[r2SCAN+rVV10] Si4CGe3 in P3m1, (11-20) surface, 9.2 Å film (remark: doubtful: it includes the strain energy of another functional's geometry): specific surface energy = 0.71 J m⁻²
[PET-MAD-S 1.6 (machine-learned potential)] (100) Rb2Cs3I5 surface in C2/m, No. 12, 7.6 Å thick film: specific surface energy = 0.26 J m⁻²
[DFT-PBEsol] (110) BeCsCl3 surface in C2/m, No. 12, 20.9 Å thick film: specific surface energy = 0.11 J m⁻²
[MS0] (100) Sn2GaMgBa surface in I-4m2, No. 119, 4.7 Å thick film (remark: doubtful: it includes the strain energy of another functional's geometry): specific surface energy = 0.66 J m⁻²
[AM05] (100) Rh2Ti2La surface in I4/mmm, No. 139, 6.4 Å thick film (remark: doubtful: it includes the strain energy of another functional's geometry): specific surface energy = 1.82 J m⁻²
[MEAM (force field)] (10-10) V7Ti5 surface in P-3m1, No. 164, 8.6 Å thick film: specific surface energy = 2.65 J m⁻²
[r2SCAN+D3(BJ)] (10-10) ZrSc2O surface in P6_3/mmc, No. 194, 10.9 Å thick film: specific surface energy = 1.99 J m⁻²
[PET-MAD-S 1.6 (machine-learned potential)] (100) Al5Rh2Hf surface in I4/mmm, No. 139, 8.1 Å thick film: specific surface energy = 2.03 J m⁻²
[DFT-PBEsol] Sc5CN4 in I4/m, (001) surface, 9.0 Å film: specific surface energy = 1.39 J m⁻²
[DFT-HSE06] (010) Al3GaInAs5 surface in Cm, No. 8, 6.1 Å thick film: specific surface energy = 0.76 J m⁻²
[DFT-PBEsol] (010) Co5FeZr6 surface in Cmmm, No. 65, 20.0 Å thick film: specific surface energy = 1.73 J m⁻²
[DFT-HSE06] (110) rock-salt scandium monoselenide surface in Fm-3m, No. 225, 3.8 Å thick film (remark: doubtful: it includes the strain energy of another functional's geometry): specific surface energy = 0.80 J m⁻²
[SevenNet-0 (machine-learned potential)] (100) ZnLiRbO2 surface in C2/m, No. 12, 14.3 Å thick film: specific surface energy = 0.40 J m⁻²
[PET-OMat-S (machine-learned potential)] (100) GaAu surface in Pnma, No. 62, 6.1 Å thick film: specific surface energy = 0.62 J m⁻²
[DFT-PBEsol] (001) BiPdTe surface in P2_13, No. 198, 10.0 Å thick film: specific surface energy = 0.52 J m⁻²
[DFT-HSE06] (110) hafnium monosulfide surface in I4_1md, No. 109, 17.9 Å thick film (remark: doubtful: it includes the strain energy of another functional's geometry): specific surface energy = 1.78 J m⁻²
[DFT-r2SCAN] (11-20) BeMgSe2 surface in P3m1, No. 156, 7.8 Å thick film: specific surface energy = 0.33 J m⁻²
[MACE-MPA-0 (machine-learned potential)] CaNi2Ga in P63/mmc, (10-10) surface, 10.6 Å film: specific surface energy = 1.41 J m⁻²
[vdW-DF2] (010) HgCd3S3Se surface in Cm, No. 8, 4.2 Å thick film (remark: doubtful: it includes the strain energy of another functional's geometry): specific surface energy = 0.31 J m⁻²
[DFT-PBEsol] YPd2Si2 in I4/mmm, (100) surface, 12.3 Å film: specific surface energy = 1.78 J m⁻²
[DFT-r2SCAN] (100) SnTa2Se4 surface in Imm2, No. 44, 8.5 Å thick film: specific surface energy = 0.83 J m⁻²
[DFT-PBEsol] (11-20) C40 vanadium disilicide surface, 7.6 Å thick film: specific surface energy = 2.50 J m⁻²
[DFT-r2SCAN] (110) L21 AlCo2Nb surface, 6.3 Å thick film (remark: doubtful: it includes the strain energy of another functional's geometry): specific surface energy = 2.64 J m⁻²
[SevenNet-l3i5 (machine-learned potential)] Y4Ag in I4/mmm, (101) surface, 10.4 Å film: specific surface energy = 0.72 J m⁻²